Computed values

When Br substituting for S in lautite (CuAsS) in Pnma (1 in 8) is calculated with HSE12, the near-Fermi-level density of states (DOS, window half-width ≈ 0.4 eV) is 0.104 states/eV per atom. We ran HSE on BaAgGa3 in I4mm, No. 107 and found that its near-Fermi-level density of states (DOS, window half-width ≈ 0.4 eV) is 0.370 states/eV per atom. When CrPdPt2 in P4/mmm is calculated with GGA-PBEsol, the net magnetic moment μ is 0.65 μ_B/atom. We ran GGA-PBEsol on a neutral niobium-on-silicon antisite defect (10-fold site) in Ti2NbSi6 in C222, No. 21 (36-atom cell) and found that its near-Fermi-level density of states (DOS, window half-width ≈ 0.4 eV) is 0.388 states/eV per atom. We ran HSE on the neutral zinc vacancy (next to 4 Te) in CdZn3Se2Te2 in Pmm2, No. 25 (32-atom cell) and found that its calculated largest E_g near the Fermi energy is 1.572 eV and its calculated occupied-unoccupied gap is 0.000 eV. When a Hf2Ga2Al(100) slab in Fdd2, No. 43 (7.0 Å film) is calculated with r²SCAN, the average nearest-neighbor distance is 2.651 Å, the slab thickness d between the centres of the outermost atoms is 6.172 Å and the minimum distance between any two atoms is 2.505 Å. When an Y3PdAl5(10-10) slab in P-62m, No. 189 (18.1 Å film) is calculated with r²SCAN, the average nearest-neighbor distance is 2.779 Å, the slab thickness d between the centres of the outermost atoms is 16.94 Å and the minimum distance between any two atoms is 2.683 Å. We ran r2SCAN+D3(BJ)-ATM on Ti2VSe6 in C2/m, No. 12 and found that its V/N is 22.1 A^3/atom. We ran HISS on a (100) film of La2NBi (about 7 Å thick, with Y for the outermost La) and found that its calculated bandgap energy is 0.00 eV. We ran r2SCAN+rVV10 on NbVO5 in Pnma, No. 62 and found that its E_f is -2.72 eV atom⁻¹. We ran GW (G0W0@r2SCAN) on the neutral selenium vacancy (site 3 of 4) in Pb7SnSe8 in P-1, No. 2 (32-atom cell) and found that its calculated largest E_g near the Fermi energy is 0.281 eV and its calculated occupied-unoccupied gap is 0.281 eV. We ran GGA-PBEsol on a BaAuSn(11-20) slab in P6_3/mmc, No. 194 (9.4 Å film) and found that its near-Fermi-level density of states (DOS, window half-width ≈ 0.2 eV) is 1.115 states/eV per atom. When phosphorus at the selenium position in MgPb2S2Se in I4/mmm, No. 139 (1 in 5) is calculated with r²SCAN (remark: doubtful: the cells may be in different spin or electronic states, so their differences needn't come from the stated change), the calculated largest E_g near the Fermi energy is 1.313 eV. We ran PET-MAD-S 1.6+D3(BJ) (machine-learned potential) on phosphorus at the silicon position (site 2 of 2) in Ge4Si in Cm, No. 8 (1 in 6) and found that its substitution energy is 0.42 eV. We ran GGA-PBEsol on GeSb2Se2Te2 in R-3m, No. 166 and found that its V/N is 26.3 A^3/atom. When Mg5Pd4Ni in P4/mmm is calculated with HISS, the calculated bandgap energy is 0.00 eV. When B substituting for C (site 4 of 7) in Hf4Zr3C7 in Cm (1 in 21) is calculated with PET-OMAD-S (machine-learned potential), the substitution energy is 1.33 eV. We ran GGA-PBEsol on platinum at the copper position (next to 7 Cu, 4 Ga and 1 Ge) in Cu4GaGe in Imma, No. 74 (12.5% Pt) and found that its near-Fermi-level density of states (DOS, window half-width ≈ 0.4 eV) is 0.265 states/eV per atom. When the neutral carbon interstitial in Co2Pt in I4/mmm, No. 139 (27-atom cell) is calculated with GGA-PBEsol, the near-Fermi-level density of states (DOS, window half-width ≈ 0.4 eV) is 1.009 states/eV per atom, the spin polarization near the Fermi level is -47.90 %, the net spin magnetic moment per cell is 31.51 μ_B and the largest atomic spin magnetic moment is 1.826 μ_B. We ran HSE06+D3(BJ) on a sheet of Nb3SBr7 in P3m1, No. 156 (1 layer) and found that its calculated direct band gap is 1.678 eV. We ran HSE12s on the neutral silicon vacancy in Co3NiSiGe in Pmn2_1, No. 31 (24-atom cell) and found that its near-Fermi-level density of states (DOS, window half-width ≈ 0.4 eV) is 0.205 states/eV per atom, its spin polarization near the Fermi level is 5.03 %, its net spin magnetic moment per cell is 22.77 μ_B and its largest atomic spin magnetic moment is 2.338 μ_B. We ran DD-PBE0 on the neutral copper interstitial in AuAgF6 in P312, No. 149 (24-atom cell) and found that its calculated occupied-unoccupied gap is 0.455 eV, its net spin magnetic moment per cell is 1 μ_B and its largest atomic spin magnetic moment is 0.688 μ_B. When a BaIn(010) slab in Cmcm, No. 63 (18.7 Å film) is calculated with r²SCAN, the average nearest-neighbor distance is 3.395 Å, the slab thickness d between the centres of the outermost atoms is 17.24 Å and the minimum distance between any two atoms is 3.193 Å. We ran r²SCAN on CaZr2TeO8 in Cmmm, No. 65 and found that its E_f is -2.80 eV atom⁻¹.